Calculated properties

We ran r2SCAN meta-GGA on the gold tin oxide AuSnO3 (Cmmm) and found that its magnetic moment is 0.0 μ_B/atom.
We ran r2SCAN+rVV10 on Zn3InBi3 (P3) and found that its magnetic moment is 0.0 μ_B/atom.
We ran r2SCAN+U on Ag1 Cu1 O4 Rh1 Ti1 (P4/nmm) and found that its magnetic moment is 0.1 μ_B/atom.
We ran r2SCAN+U on the dysprosium nickel platinum oxide DyNiPtO4 (P-1) (remark: 4f moments left out; the magnetic order is undecided) and found that its magnetic moment is 0.1 μ_B/atom.